Calculated properties

Crystal & Symmetry & Functional & Formation energy per atom [eV per atom] & measured \\
\hline
rhombohedral KZnB3H12 & R3 & r²SCAN & -0.20 & - \\
WOCl$_{4}$ & I4 & r2SCAN+rVV10 & -1.44 & formation enthalpy -671.1 kJ/mol (298.15 K) \\
tetragonal InAgGeS4 & I-4 & r2SCAN+rVV10 & -0.49 & - \\
La2ScSbO7 & Imma & r²SCAN & -3.19 & - \\
CdInSbS & R3m & r2SCAN+rVV10 & -0.42 & - \\
CsV(SO$_{4}$)$_{2}$ & P-3 & r2SCAN+U & -1.99 & - \\
TbS$_{2}$ & P2$_{1}$/c & r²SCAN & -2.02 & - \\
Sr$_{3}$AgSbO$_{6}$ & R-3c & r²SCAN & -2.33 & - \\
Hf2AlN MAX phase & P63/mmc & r²SCAN & -1.17 & - \\
SiAsS & P-1 & r2SCAN+rVV10 & -0.36 & - \\
Ce(H$_{2}$PO$_{2}$)$_{3}$·H$_{2}$O & P-1 & r2SCAN+rVV10 & -1.51 & - \\
SrB$_{4}$O$_{6}$F$_{2}$ & P-1 & r²SCAN & -2.96 & - \\